{"formula": "trigonal Mo₂STe₃", "sg": "P3m1", "case": "ordered P3m1 structure with 18% unlike-atom pairs", "xc": "LAK", "remark": "doubtful: it includes the strain energy of another functional's geometry", "energy relative to the P3m1 order with 22% unlike pairs [meV/atom]": -0.660}